DFT results

Compound	Method	Distance to the nearest Cu atom (at its lowest site) [Å]	Height above the clean surface's outermost atom (at its lowest site) [Å]	Bader charge (at its lowest site) [e]	Magnitude of its Hirshfeld spin moment (at its lowest site) [μB]
Pt/Cu(100) (single adatom, 3% biaxial tensile strain)	r²SCAN+rVV10	2.44	1.52	-0.58	0.00